Computed values

According to r2SCAN, Au2Zn3Ga in Pmc21 has a mean atoms-in-molecules (AIM) basin volume for Au of 22.0 Å³, a mean atoms-in-molecules (AIM) basin volume for Zn of 13.2 Å³ and a mean atoms-in-molecules (AIM) basin volume for Ga of 14.7 Å³.
At the r2SCAN level, cubic AlGaCu in F-43m shows a mean atoms-in-molecules (AIM) basin volume for Cu of 20.4 Å³, a mean atoms-in-molecules (AIM) basin volume for Ga of 17.5 Å³ and a mean atoms-in-molecules (AIM) basin volume for Al of 8.8 Å³.